Q: What does r2SCAN meta-GGA give for cubic Al4Co9Fe3 (Pm-3m, cubic)?
A: The shear modulus G is 117 GPa and the Young modulus is 294 GPa.

Q: What does r2SCAN meta-GGA give for monoclinic PdLa2CaO6 (P21/c, monoclinic)?
A: The shear modulus G is 61 GPa and the Young modulus is 160 GPa.

Task: estimate the r2SCAN+rVV10 result for HgGaSbTe (R3m).
Answer: shear modulus G 22 GPa and Young modulus 58 GPa

Q: What does r2SCAN+rVV10 give for monoclinic Ga3InSb2As2 (P21, monoclinic)?
A: The shear modulus G is 35 GPa and the Young modulus is 89 GPa.

Q: What does r2SCAN+U give for trigonal V3Sr5O13 (P-3, trigonal)?
A: The shear modulus G is 33 GPa and the Young modulus is 87 GPa.

Task: estimate the r2SCAN+rVV10 result for alpha-VAgO3.
Answer: shear modulus G 13 GPa and Young modulus 35 GPa

Q: What does r2SCAN+rVV10 give for hexagonal ZnY2Se4 (P63mc, hexagonal)?
A: The shear modulus G is 25 GPa and the Young modulus is 67 GPa.

Task: estimate the r2SCAN meta-GGA result for Li18CaMg2Hf6Zr6N24 (C2/m).
Answer: shear modulus G 127 GPa and Young modulus 298 GPa

Q: What does r2SCAN+rVV10 give for monoclinic Bi2K (C2/m, monoclinic)?
A: The shear modulus G is 10 GPa and the Young modulus is 25 GPa.

Task: estimate the r2SCAN meta-GGA result for cubic NbInBa2O6 (Fm-3m, cubic).
Answer: shear modulus G 87 GPa and Young modulus 221 GPa

Q: What does r2SCAN+rVV10 give for triclinic W4La12O25Cl10 (P1, triclinic)?
A: The shear modulus G is 51 GPa and the Young modulus is 128 GPa.

Task: estimate the DFT (PBEsol) result for trigonal Zr2SrN3 (P-3m1, trigonal).
Answer: shear modulus G 135 GPa and Young modulus 328 GPa

Task: estimate the r2SCAN meta-GGA result for orthorhombic AlNb3Zr2GeSi2 (Pnma, orthorhombic).
Answer: shear modulus G 104 GPa and Young modulus 258 GPa

Task: estimate the DFT (PBEsol) result for La3Pd20Ge6 (Fm-3m).
Answer: shear modulus G 34 GPa and Young modulus 94 GPa

Task: estimate the r2SCAN meta-GGA result for orthorhombic Al2Cu3Ba (Cmcm, orthorhombic).
Answer: shear modulus G 35 GPa and Young modulus 90 GPa

Task: estimate the r2SCAN+rVV10 result for trigonal Sn2HgSrP2 (P-3m1, trigonal).
Answer: shear modulus G 22 GPa and Young modulus 55 GPa

Q: What does r2SCAN meta-GGA give for tetragonal Mg6Sc4La6Ca3BaGe10H6 (P4mm, tetragonal)?
A: The shear modulus G is 43 GPa and the Young modulus is 104 GPa.

Task: estimate the r2SCAN meta-GGA result for tetragonal Zn2CdHg5S8 (P-42m, tetragonal).
Answer: shear modulus G 19 GPa and Young modulus 51 GPa

Q: What does r2SCAN meta-GGA give for rhombohedral BiPb2KSe4 (R-3m, rhombohedral)?
A: The shear modulus G is 21 GPa and the Young modulus is 54 GPa.

Task: estimate the r2SCAN meta-GGA result for trigonal MgBa3Ge2O8 (P-3, trigonal).
Answer: shear modulus G 51 GPa and Young modulus 130 GPa

Task: estimate the r2SCAN meta-GGA result for Ca7BeNb8F48 (P1).
Answer: shear modulus G 13 GPa and Young modulus 25 GPa

Q: What does r2SCAN meta-GGA give for orthorhombic CeB (Cmcm, orthorhombic)?
A: The shear modulus G is 27 GPa and the Young modulus is 68 GPa.

Q: What does r2SCAN meta-GGA give for orthorhombic IrOsMo2N (Pmma, orthorhombic)?
A: The shear modulus G is 206 GPa and the Young modulus is 519 GPa.

Task: estimate the r2SCAN meta-GGA result for BaPtO3 (Pnma).
Answer: shear modulus G 39 GPa and Young modulus 100 GPa

Task: estimate the r2SCAN meta-GGA result for YO (R-3m).
Answer: shear modulus G 52 GPa and Young modulus 136 GPa

Task: estimate the r2SCAN+rVV10 result for tetragonal Ga13In2Ni12Hf (I-4m2, tetragonal).
Answer: shear modulus G 46 GPa and Young modulus 125 GPa

Task: estimate the r2SCAN meta-GGA result for Nb5N6 (P63/mcm).
Answer: shear modulus G 166 GPa and Young modulus 419 GPa

Q: What does r2SCAN meta-GGA give for fluorapatite (Ca5P3O12F)?
A: The shear modulus G is 45 GPa and the Young modulus is 116 GPa.
Measurements on Ca5P3O12F (P63/m) find a shear modulus of 46.4 GPa (apatite, powder, natural mineral, isotropic compact, extrapolated from high pressure to full density, ultrasonic wave propagation) and a Young's modulus of 120 GPa (apatite, powder, natural mineral, isotropic compact, extrapolated from high pressure to full density, ultrasonic wave propagation).

Q: What does r2SCAN meta-GGA give for CaCoSi (P4/nmm)?
A: The shear modulus G is 47 GPa and the Young modulus is 113 GPa.

Task: estimate the r2SCAN meta-GGA result for orthorhombic ordered In0.25Al0.75P (Pmn21, orthorhombic).
Answer: shear modulus G 46 GPa and Young modulus 116 GPa

Task: estimate the r2SCAN+rVV10 result for NaTlCd2Te4 (I-42m).
Answer: shear modulus G 8 GPa and Young modulus 22 GPa

Task: estimate the r2SCAN meta-GGA result for orthorhombic CuAgS (Cmcm, orthorhombic).
Answer: shear modulus G 16 GPa and Young modulus 45 GPa